Simulation summary

Calculations on silver palladium rhodium oxide (AgPdRhO4) (Imma) with HSE06 yield a calculated direct band gap of 1.26 eV and a calculated electronic band gap E_g with SOC included of 1.20 eV.
With r²SCAN+rVV10, we obtain for OsO2F3 (Pc) a calculated direct band gap of 0.97 eV and a calculated electronic band gap E_g with SOC included of 0.95 eV.